Simulation summary

NbScCa2O6 [No. 123] | HSE06 | calculated direct gap Eg,dir: 2.760 eV
NiAu2CuSn2 [Immm] | TM | ΔEf: -0.15 eV/atom